{"compound": "RhCl(PF3)2 adsorbed on Rh(211) precovered with 7.9 O per nm²", "system": "1.78 nm² cell", "method": "rev-vdW-DF2", "remark": "this method missed its lab check on clean surfaces; the surface itself rearranges; the layer rearranges into a higher form than its reference, and a lower one may exist; it may split as it lands", "adsorption energy ΔE_ads (exothermic negative) [eV]": -2.67}
{"compound": "Ir(CH2CHCH2)(CO)3* + O* → Ir(CH2CHCH2)(CO)2* + CO2* on Ir(211) predosed to 7.7 O per nm²", "system": "1.82 nm² cell", "method": "r2SCAN+rVV10//rev-vdW-DF2", "remark": "the same calculation in rev-vdW-DF2 missed its lab check on clean surfaces' barriers; an adsorbed state may be short-lived; it may split as it lands; the barrier may be too high, as the path starts above the reactants' lowest state; a lower path, on which other bonds change too, may exist", "activation barrier with respect to the separately adsorbed reactants [eV]": 0.91}
{"compound": "amorphous Ga-Zn-O with Ga:Zn = 1:2", "system": "Zn atom (with a share of the trapped electrons; neighbours O at 2.02, 2.07 and 2.17 Å; nearest metal Zn at 2.40 Å; 3.74 Å from the defect) at interstitial H (charge -1; as a hydroxyl; nearest metals Ga at 2.4 Å, Ga at 2.5 Å, Zn at 2.8 Å, Ga at 2.8 Å and Zn at 3.3 Å)", "method": "r2SCAN", "remark": "a learned potential made the glass; it may ionize in a larger cell; metals trap two of the electrons, and in HSE06 such forms are almost never as stable as charge +1; includes a lasting rearrangement of the glass", "excess s-electron population in the atomic sphere over that of the same atom in the absence of the defect": 0.08}
{"compound": "gas-phase ligand-exchange reaction NbH2F3 + SiH4 → NbH3F2 + SiH3F", "method": "transition-state theory with Eckart tunneling on PBE0-D3(BJ)//ωB97X-D3(BJ)", "remark": "not checked against measurements", "log10 of the high-pressure-limit rate constant (cm³ molecule⁻¹ s⁻¹) at 100 °C": -18.6, "log10 of the high-pressure-limit rate constant (cm³ molecule⁻¹ s⁻¹) at 200 °C": -17.4, "log10 of the high-pressure-limit rate constant (cm³ molecule⁻¹ s⁻¹) at 300 °C": -16.7, "log10 of the high-pressure-limit rate constant (cm³ molecule⁻¹ s⁻¹) at 400 °C": -16.1}
{"compound": "bare Ru(0001)", "system": "band of the C-C stretch of CH3 bonded to C (mixed with the symmetric N-C stretch of CH bonded to two C and N; Ru-N stretch of N bonded to two C and Ru; the 4th highest in wavenumber of 4 such; one mode per cell) at the reacting site after the step SiH3(NiPr2) → SiH3* + NiPr2*, 1.0 nm² cell", "method": "r2SCAN+rVV10", "remark": "not checked against measurements; the product may have lower forms", "absolute IR intensity A per cell (E-field perpendicular to the surface) [km/mol]": 5.5}
{"compound": "clean, dimerized Si0.5Ge0.5(100) with p(2x2) dimer buckling", "system": "S atom (bonded to 2 H, and to Si of the surface) of intact adsorbed H2S, coverage 0.82 per nm²", "method": "PBEsol ΔSCF on r2SCAN+rVV10 geometries", "remark": "not checked against measurements; one random arrangement of the alloy; at best metastable, as a reacted form is lower", "S 2p3/2 binding energy shift relative to S bonded to 2 H in gas-phase H2S [eV]": -1.06}
{"compound": "h-boron nitride", "system": "V_B, at the measured lattice, charge 0, spin 1/2, about C2v symmetry, nucleus: B with 3 N at 1.41 to 1.45 Å, 1.41 Å from the atom with the most spin, mean of 2 alike", "method": "HSE06", "remark": "may be spin-contaminated; in a test radical the isotropic part was over 25% off the all-electron value", "boron-11 hyperfine tensor eigenvalue closest to zero [MHz]": 1.27, "intermediate-magnitude principal value of A(¹¹B) [MHz]": -15.1, "largest-magnitude principal value of the ¹¹B hyperfine tensor [MHz]": -21.4, "core contribution to A_iso(¹¹B) [MHz]": 0.49}
{"compound": "aluminum nitride (AlN)", "system": "Cl_N, net spin 0 μB at charge 0 and 1 μB at charge -1", "method": "r2SCAN", "remark": "such values missed their lab check", "ΔE_rel at q = 0, initial geometry q = -1 [eV]": 0.76, "S (q = 0, from the q = -1 geometry)": 14, "effective phonon energy ħΩ in charge state 0, along the 0/-1 configuration coordinate [meV]": 46, "ΔE_rel at q = -1, initial geometry q = 0 [eV]": 0.69, "S (q = -1, from the q = 0 geometry)": 12, "effective phonon energy ħΩ in charge state -1, along the 0/-1 configuration coordinate [meV]": 47}
{"compound": "ordered Hf0.5Zr0.5O2", "space_group": "P-1", "system": "Sc_Zr, an ordered alloy", "method": "r2SCAN with HSE06 band edges + a polaron self-interaction correction", "remark": "a charge may not be stable; such peaks were too low in GaN; this method missed its lab check on levels", "free-to-bound emission peak (radiative electron capture, initial q = 0) [eV]": 3.47}
{"compound": "near-interface As dangling bond backed by Al, Ga and In (one each) in an Al2O3 on As-terminated In0.5Ga0.5As(001) stack", "system": "1.1 Å into the In0.5Ga0.5As from interface 1, the upper As-terminated (001) face of In0.5Ga0.5As against Al2O3, total charge 0, reaction: among the atoms of As• + NH3, a step that breaks As-As and N-H and forms As-H and As-N", "method": "HSE06", "remark": "one path at one site in one model; an end point may not be fully relaxed; not checked against measurements", "initial-state energy, E_IS, with the lone neutral dangling bond and NH3 in the gas phase as the energy zero [eV]": -0.25, "final-state energy relative to the isolated neutral dangling bond and gas-phase NH3 [eV]": 0.49}
{"compound": "the aqueous cleavage of the Si-O bond of SiH(CH3)2-OSiH3 (a cluster model of a silylated oxide or low-k film) by acid hydrolysis with H3O⁺", "system": "3 further explicit waters, etchant at 1 mol/L, associative path", "method": "DLPNO-CCSD(T)/CBS//B3LYP-D4 plus ωB97M-V/SMD solvation", "remark": "this method missed its lab check; probably too high, as the hydronium must stay beside the bond", "reactant-complex free energy at 25 °C, referenced to the free reactants [kJ/mol]": 44.5, "free energy of the adduct intermediate relative to the isolated reactants at 25 °C [kJ/mol]": 90.3, "relative Gibbs energy of the post-reaction complex (25 °C, separated reactants as zero) [kJ/mol]": 55.2}
{"compound": "zinc-blende AlAs", "space_group": "F-43m", "system": "interstitial P", "method": "HSE06", "remark": "a lower state may be missing; the guest may have taken a host atom's site; a charge may not be stable; a further charge may be stable; this method missed its lab check", "most positive thermodynamically stable charge state [e]": 3}
{"compound": "NH2 on Ti5Si3(0001) with mixed Si/Ti termination", "system": "1.44 nm² cell", "method": "rev-vdW-DF2", "remark": "the surface itself rearranges", "surface work function at 14.6 adsorbates/nm² [eV]": 2.36, "layer-averaged Bader charge of the adsorbates at a surface density of 14.6 nm⁻² [e]": -0.74}
{"compound": "cobalt aluminide (CoAl)", "space_group": "Pm-3m", "system": "Ar_i, most stable site, Ar next to 2 Co and 4 Al", "method": "r2SCAN", "remark": "run without spin, though r2SCAN would give the crystal moments; rough, from a coarse k-mesh", "Ω_rel [Å3]": 27.6}
{"compound": "single Sn atom adsorbed at an A-type, square-microfaceted step of Pd(111)", "method": "PBEsol", "remark": "the same calculation in r2SCAN+rVV10 missed its lab check on metal adatoms", "adatom adsorption energy at the lower step edge, referenced to the isolated atom (negative if bound) [eV]": -6.129}
{"compound": "GaP (F-43m) at 6.25% Mg occupancy of the Ga site (1.5×10²¹ Mg atoms per cm³)", "system": "periodic array of neutral dopants, at the undoped r2SCAN lattice, no spin-orbit coupling", "method": "TASK on r2SCAN geometries", "remark": "not checked against measurements", "number of mobile holes per impurity atom": 1}
{"compound": "Ru/Si-terminated CsCl-type RuSi(110) precovered with 14.4 Si per nm², with OH adsorbed", "system": "0.97 nm² cell", "method": "RPBE//rev-vdW-DF2", "remark": "the same calculation in rev-vdW-DF2 missed its lab check on clean surfaces; the surface itself rearranges; an adsorbed state may be short-lived", "E_form using H2O gas and H2 gas as references [eV]": -0.80, "ΔΔE_ads vs. clean surface (positive = weaker binding) [eV]": -0.66}
{"compound": "[Co(C3H4N2)(H2O)5]^3+ + C3H4N2 <=> [Co(C3H4N2)2(H2O)4]^3+ + H2O (aqueous)", "system": "ligand, in any protonation state: imidazole", "method": "LC-ωPBE-D3(BJ)/SMD//B3LYP-D4 with no outer waters", "remark": "the same calculation in ωB97M-V/SMD missed its lab check; the method's mean absolute error on like measurements is 10.4 log units; a species may have a lower form", "log K for binding at 25 °C": 12.5}
{"compound": "tantalum nitride (TaN)", "space_group": "P-6m2", "system": "Ga dissolved, rich limits set by the pure elements or spontaneous vacancies, ignoring other compounds", "method": "PBEsol on r2SCAN geometries", "remark": "not checked against measurements", "activation energy for interstitial diffusion at equilibrium under Ta-rich conditions, referenced to the most stable site [eV]": 8.87, "activation energy for interstitial diffusion at equilibrium under N-rich conditions, referenced to the most stable site [eV]": 11.54}
{"compound": "zirconium disilicide (ZrSi2)", "space_group": "Cmcm", "system": "freestanding (110) thin film (t = 1.91 nm), 32 atomic layers, both faces Si-terminated and cut 0.37 Å above the next Si layer, 300 K, current along [1-10]", "method": "PBEsol + non-self-consistent spin-orbit coupling on rescaled r2SCAN geometries", "remark": "not checked against measurements", "ballistic electrical conductance per unit transverse length [G₀/nm]": 4.05, "ballistic conductance normalised to cross-sectional area [×10¹⁵ S/m²]": 0.166, "specific ballistic conductance (G/A) divided by its bulk value": 0.687, "ratio of electrical conductivity to that of the bulk for a common constant relaxation time": 0.365}
{"compound": "germanium (Ge)", "space_group": "Fd-3m", "system": "interstitial nickel atom at a 90° Shockley partial dislocation, Burgers vector 1/6⟨112⟩, line along ⟨110⟩, glide plane (111), core structure: glide set, with the double-period reconstruction, one defect per 16.1 Å of line", "method": "r2SCAN", "remark": "this method missed its lab check in Si", "binding energy to the dislocation (positive = attractive) at a Fermi level 0.02 eV above the VBM [eV]": 0.67, "binding energy to the dislocation (positive = attractive) at a Fermi level 0.24 eV above the VBM [eV]": 0.67}
{"compound": "bare zinc-blende ZnS(110)", "system": "Hf atom (bonded to 4 Cl, and to 2 S and Zn of the surface) of intact adsorbed HfCl4, coverage 0.82 per nm²", "method": "r2SCAN+rVV10", "minimum Hf–Cl bond length [Å]": 2.31, "longest Hf–Cl bond length [Å]": 2.49, "interatomic distance of the Hf-S bond (adsorbate to substrate) [Å]": 2.83, "interatomic distance of the Hf-Zn bond (adsorbate to substrate) [Å]": 3.06, "perpendicular height above the outermost heavy atom of the adsorbate-free substrate [Å]": 2.1}
{"compound": "amorphous In-Ga-Zn-O (In:Ga:Zn = 3:2:1)", "system": "O atom (neighbours Ga at 1.82 Å (which has 4 O), In at 2.11 Å (6 O), In at 2.22 Å (6 O)), defect-free, quenched sample 7", "method": "r2SCAN", "remark": "not checked against measurements; a learned potential made the glass", "O 1s binding energy shift in the initial-state approximation, relative to the O mean in the pristine film [eV]": 0.08}
{"compound": "rhodium silicide (RhSi)", "space_group": "Pnma", "system": "C bound to the Si vacancy", "method": "r2SCAN+rVV10 on rescaled r2SCAN geometries", "remark": "not checked against measurements", "common logarithm of the vacancy content per matrix atom that puts half of the C in C–vacancy complexes at 100 °C": -31.3, "common logarithm of the vacancy content per matrix atom that puts half of the C in C–vacancy complexes at 400 °C": -17.6, "common logarithm of the vacancy content per matrix atom that puts half of the C in C–vacancy complexes at 800 °C": -11.3}